| formula | case | theory | remark | result |
|---|---|---|---|---|
| fluorinated monoclinic HfO$_{2}$($\bar{1}$11) with a surface F density of 18.3 × 10¹⁴ cm⁻² | C atom (bonded to O and Co; C-O 1.18 Å, C-Co 1.67 Å) of intact adsorbed CoCp(CO)2, coverage 0.76 per nm² | r2SCAN on r2SCAN+rVV10 geometries | the surface is metastable, as it has a lower form; a bond of the surface opens; less sure, as electrons probably drifted into a level that the hole pulls down | Bader charge of C (with the core hole, counting its charge) 0.31 e; adsorbate's gain of Bader electrons with the core hole (which overstates the charge transfer) 0.09 |
| (101)-oriented α-cristobalite SiO$_{2}$ with a single-silanol surface concentration of 4.9 × 10¹⁴ cm⁻² | C atom (in C2H5Cl3W; bonded to 3 H and C) of the adsorbed product of the step O-WCl4* + BEt3 → O-WEtCl3* + BEt2Cl (earlier: WCl5 binds at O-H and loses Cl as HCl), coverage 0.61 per nm² | r2SCAN on r2SCAN+rVV10 geometries | the product may have lower forms | Bader charge of C (ground state) 0.08 e; Bader charge of C (with the core hole, counting its charge) -1.06 e; adsorbate's gain of Bader electrons with the core hole (which overstates the charge transfer) 0.09 |